Simulation summary

r²SCAN+rVV10 run on Y/Ta co-doped tetragonal Hf0.5Zr0.5O2 (P42/nmc) with 6.25% Y and 6.25% Ta on the cation sites, clamped to the polar phase's (001) plane at -2% biaxial strain, in its own lowest orientation, one quasi-random Hf14Zr14Y2Ta2O64 cell (remark: not checked against measurements) finished: calculated band gap E_g (counting any defect levels) = 4.3 eV
r²SCAN ΔSCF on r²SCAN+rVV10 geometries run on α-cristobalite SiO2(101) with 4.9 single silanols per nm², O atom (in ClH3MoO3; bonded to H and Mo; accepting an H bond from O; one of 2 alike) of the adsorbed product of the step O-MoCl2(OH)2* + H2O → O-MoCl(OH)3* + HCl (earlier: MoCl5 binds at O-H and loses Cl as HCl, then H2O replaces the grafted group's Cl with OH, releasing HCl (twice)), coverage 0.61 per nm² (remark: not checked against measurements; the product may have lower forms) finished: O 1s BE shift from O with 2 bonded H neighbors in H2O vapor = -2.53 eV, initial-state contribution to the oxygen 1s chemical shift from oxygen with 2 bonded hydrogen neighbours in H2O vapour = 0.49 eV, screening contribution to the O 1s binding energy shift with respect to O bound to 2 H atoms in gaseous H2O = -3.02 eV
PBE0-D3(BJ)//ωB97X-D3(BJ) run on gaseous NiCpF, name: (cyclopentadienyl)fluoronickel (remark: not checked against measurements; the double hybrid and the other functionals disagree) finished: AEA = 1.14 eV
optB88-vdW//rev-vdW-DF2 run on CH2NH2(ads) → CH2NH(ads) + H(ads) on ε-TaN(10-11) (N termination) (remark: the same calculation in rev-vdW-DF2 missed its lab check) finished: E_a from the adsorbed reactant = 0.95 eV
harmonic transition-state theory on RPBE//rev-vdW-DF2 run on reaction cyclo[C(CH2CH3)CH2CH2CHCH]* → EtCpH* + H* on Ru(10-11), EtCpH: 1-ethylcyclopentadiene finished: log10 of the rate constant of the forward reaction in s⁻¹ at 200 °C = 12.4, log10 of the rate constant of the forward reaction in s⁻¹ at 300 °C = 12.6, log10 of the rate constant of the forward reaction in s⁻¹ at 400 °C = 12.7, common logarithm of the rate constant of the back reaction in s⁻¹ per site, at 300 °C and unit coverages = 9.3
GGA-PBEsol run on face-centered cubic gold, substitutional Cr (Cr_Au) (remark: this method missed its lab check) finished: Ω_rel = -2.2 Å^3, slope of the defect formation energy versus biaxial strain in the (111) plane (tensile positive) = 15 meV/%, formation energy change per unit tensile strain under [100] uniaxial stress = 2 meV/%
r²SCAN-D4//ωB97X-D3(BJ) run on gas-phase dissociative ionization e⁻ + BMe(NMe2) → BMe⁺ + NMe2 + 2 e⁻ (remark: not checked against measurements) finished: 0 K thermochemical threshold energy = 12.69 eV
LAK + Landauer transport run on asymmetric Σ3 [1-10] tilt grain boundary with (44-5)/(-2-27) boundary planes in fcc Ir (remark: the same calculation in r2SCAN missed its lab check) finished: resistance–area product (RA) = 0.585 fΩ m², mean reflection coefficient for electrons arriving from the (44-5) grain = 51.6 %, mean reflection coefficient for electrons arriving from the (-2-27) grain = 54.9 %, Landauer conductance per unit cross-sectional area = 0.9094 ×10¹⁵ S/m²
PBEsol on HSE06 geometries run on baddeleyite-type hafnia, pair made of interstitial O and interstitial O (O_i–O_i), charge +1, spin 1/2, about C1 symmetry, nucleus: O with 1 O at 1.37 Å and 3 Hf at 2.18 to 2.35 Å, 1.37 Å from the atom with the most spin finished: a_iso(¹⁷O) = -8.74 MHz, ¹⁷O anisotropic HFCC A_aniso (A∥ = A_iso + 2A_aniso) = -25.1 MHz, electric quadrupole interaction constant eQV_zz/h of O-17 = -14.4 MHz, net spin within the atom's Voronoi cell = 0.134 electrons
r²SCAN-D4/SMD//B3LYP-D4 run on Si–O bond cleavage by H3PO4 in the low-k organosilicate cluster model Si(CH3)2F-OSiH3 in aqueous solution, 3 further explicit waters, etchant at 1 mol/L, associative path (remark: this method missed its lab check) finished: ΔG‡ at 25 °C (maximum rise in G from the reactants or any prior minimum) = 78.4 kJ mol⁻¹, log10 k (Eyring, per bond, k in s⁻¹, 25 °C, 1 M etchant) = -0.9
r²SCAN + a Boltzmann size-effect model run on CaCu2Ge2 (I4/mmm), (001) top surface, current along [100], single crystal with fully diffuse surfaces (remark: not checked against measurements; its bulk resistivity comes from a calculation that missed its lab check) finished: 295 K resistivity of a square nanowire, 5 nm × 5 nm cross-section = 43.1 μΩ·cm, 295 K resistivity of a square nanowire, 10 nm × 10 nm cross-section = 27.0 μΩ·cm, 295 K resistivity of a square nanowire, 20 nm × 20 nm cross-section = 19.0 μΩ·cm
scalar-relativistic Hartree-Fock run on isolated neutral Li–Re atom pair, lowest electronic state found, spin-unrestricted (remark: unlike r2SCAN's) finished: N↑ − N↓ at 0.9 Å separation = 2, N↑ − N↓ at 1 Å separation = 2, N↑ − N↓ at 1.4 Å separation = 4, N↑ − N↓ at 1.5 Å separation = 4, N↑ − N↓ at 2.2 Å separation = 6
HSE06 run on film of SiO2 on (001) Si0.75Ge0.25 fully strained to Si, O atom (bonded to 2 Si at 1.61 to 1.67 Å with an angle of 130°; 3.5 Å from the defect's centre; 1.3 Å into the amorphous SiO2 from the interface) at an O vacancy with added F (charge 0; spin moment 1 μB; 3.8 Å into the amorphous SiO2 from the interface) in a stack (remark: one small model of the interface; the alloy is an ordered stand-in) finished: ground-state intrinsic atomic orbital (IAO) charge on the oxygen atom = -0.90 e
r²SCAN+rVV10 run on uncovered (110) face of molybdenum, Cl atom (bonded to 3 Mo of the surface; one of 3 alike) of reacted SiHCl3 (split into SiH (on Mo) and 3 × Cl (on Mo)), coverage 0.89 per nm² (remark: other products may be lower) finished: shortest Cl–Mo bond length to the surface = 2.49 Å, longest Cl–Mo(surf) bond length = 2.58 Å, vertical offset Δz from the highest non-H atom of the pre-adsorption surface = 1.9 Å
r²SCAN+rVV10 run on Mg-substituted Pbca ZrO2 (antipolar orthorhombic), Mg/(all cations) = 3.12%, compensating O vacancy site fraction = 1.56%, stress-free, one quasi-random Zr31MgO63 cell finished: mean atomic charge of Mg from Bader analysis = 1.77 e, mean atomic charge of Zr from Bader analysis = 2.69 e, mean atomic charge of O from Bader analysis = -1.35 e
harmonic transition-state theory on rev-vdW-DF2 run on surface reaction C2(ad) → 2 C(ad) on the (Al,Sc)-terminated Al3Sc(111) slab (remark: this method missed its lab check on barriers; an adsorbed atom has sunk below the surface) finished: common logarithm of the rate constant of the back reaction in s⁻¹ per site, at 300 °C and unit coverages = -2.7
r²SCAN run on amorphous phase of InGaZnO4 (3 K/ps quench), In atom (neighbours O at 2.05, 2.14, 2.15, 2.15 and 2.31 Å; nearest metal Zn at 2.97 Å; 2.11 Å from the defect) with the most spin in its sphere at an O vacancy holding one H (charge 0; as H on metal; the missing O was bonded to 3 In; nearest metals In at 2.1 Å, In at 2.1 Å, In at 2.2 Å, Zn at 2.9 Å and Ga at 3.5 Å) (remark: not checked against measurements; a learned potential made the glass; it may ionize in a larger cell; this method's Ga and In couplings were 30 to 70% too small in two measured radicals; the isotropic part lacks core polarization; this form is never the stable one in HSE06) finished: isotropic ¹¹⁵In HFCC = 1143 MHz, ¹¹⁵In HFCC (smallest-magnitude principal component) = 1098 MHz, ¹¹⁵In A-tensor principal value (middle by absolute value) = 1100 MHz, principal value of A(¹¹⁵In) with the largest magnitude = 1230 MHz
HSE06 on r²SCAN geometries run on amorphous indium gallium zinc oxide with an atomic ratio of In:Ga:Zn = 1:1:2, O atom (bonded to 2 In, 1 Ga and 1 Zn; 2.86 Å from the defect) at an O vacancy (charge 0; the missing O was bonded to 1 Ga and 2 Zn; nearest metals Ga at 1.5 Å, Zn at 1.6 Å, Zn at 1.7 Å, Zn at 3.2 Å and Ga at 3.3 Å) (remark: such values missed their lab check; a learned potential made the glass) finished: C_Q (e²qQ/h) of ¹⁷O = 3.93 MHz
r²SCAN-D4//ωB97X-D3(BJ) run on gas-phase dissociation GaCl(OEt) → GaCl + OEt (remark: not checked against measurements; a structure keeps a stray imaginary mode) finished: bond dissociation energy at 0 K = 1.50 eV
r²SCAN ΔSCF on r²SCAN+rVV10 geometries run on clean Si-Co-Si trilayer-terminated CoSi2(111), Cl atom (bonded to Si and Co of the surface) of reacted BCl3 (split into BCl2 (on Co and Si) and Cl (on Co and Si)), coverage 0.91 per nm² (remark: its lab check passed, but had no case like this; other products may be lower) finished: binding energy of the Cl 2p3/2 photoemission line (zero at the Fermi level, calibrated using one measured line) = 198.77 eV
r²SCAN run on wurtzite aluminum nitride, P incorporated on the N sublattice (P_N) (remark: this charge state isn't settled) finished: P–N nearest-neighbour bond length for charge +6 = 1.71 Å, P dopant offset from the lattice site at q = +6 = 1.63 Å, P–N nearest-neighbour bond length for charge +3 = 1.80 Å, P dopant offset from the lattice site at q = +3 = 0.58 Å, P–Al nearest-neighbour bond length for charge +1 = 2.19 Å, P dopant offset from the lattice site at q = +1 = 0.02 Å
LC-ωPBE-D3(BJ)/SMD//B3LYP-D4 run on breaking of the Ge-O bond in a cluster model of GeO2, Ge(OH)2F-OGe(OH)3, on reaction with HF in the aqueous phase, 3 further explicit waters, etchant at 1 mol/L, associative path (remark: this method missed its lab check; in ωB97M-V/SMD it lies below a neighboring minimum, so is no barrier from that side) finished: Gibbs free energy of the second transition state (H transfer) relative to the separated reactants at 25 °C = 1.5 kJ mol⁻¹, fourth transition-state free energy with respect to infinitely separated reactants (hydrogen transfer, 25 °C) = 13.0 kJ mol⁻¹, Gibbs energy change from the isolated reactants to the fifth transition state (H transfer) at 25 °C = 20.1 kJ mol⁻¹
r²SCAN run on zinc-blende CdS (F-43m), Ge on Cd's site (remark: this charge state isn't settled) finished: Bader charge of the Ge atom in charge state +2 = 1.45 e, Bader charge of the Ge atom in charge state 0 = 0.91 e
HSE06 on r²SCAN geometries run on amorphous indium gallium zinc oxide with an atomic ratio of In:Ga:Zn = 4:1:1, O atom (bonded to 3 In; 3.57 Å from the defect) at interstitial H (charge -1; as H on metal; nearest metals In at 1.8 Å, In at 1.9 Å, Zn at 3.1 Å, In at 3.3 Å and Ga at 3.3 Å) (remark: such values missed their lab check; a learned potential made the glass; usually not the lowest form at this charge) finished: C_Q (e²qQ/h) of ¹⁷O = 5.31 MHz